First-principles data

Crystal & System & Theory & Remark & Adsorption energy of the intact molecule, negative when bound [eV] \\
\hline
amorphous SiO2 film surface with an areal OH density of 4.1/nm² & ZrCl4 adsorbed on a full inhibitor layer of (dimethylamino)trimethylsilane (bound by SiMe3(NMe2) + H* → SiC3H9* + C2H7N; 2.8 per nm²), 1.45 nm² cell & rev-vdW-DF2//r²SCAN+rVV10 & not checked against measurements; one patch of a glass that a learned potential made; the slab has a lower form & -0.43 \\
amorphous Al2O3 film surface with an areal OH density of 7.2/nm² & Mo(C6H6)2 adsorbed on a full inhibitor layer of acetic acid (bound by AcOH + OH* → C2H3O2* + H2O; 5.4 per nm²), less one molecule per cell,, 1.11 nm² cell & optB88-vdW//r²SCAN+rVV10 & not checked against measurements; a structure isn't fully relaxed; one patch of a glass that a learned potential made; the reference layer relaxed to a lower form; the slab has a lower form & -1.00 \\
amorphous HfO2 film surface with an areal OH density of 6.7/nm² & bis(dimethylamino)dimethylsilane adsorbed, 1.19 nm² cell & r²SCAN+rVV10 & not checked against measurements; one patch of a glass that a learned potential made & -1.23 \\
clean (111) facet of Cu & methoxo(methyl)bis(methylcyclopentadienyl)hafnium adsorbed on a full inhibitor layer of butanethiol (bound by BuSH → C4H9S* + ½ H2; 6.1 per nm²), less one molecule per cell,, 1.48 nm² cell & optB88-vdW//r²SCAN+rVV10 & not checked against measurements & -0.95 \\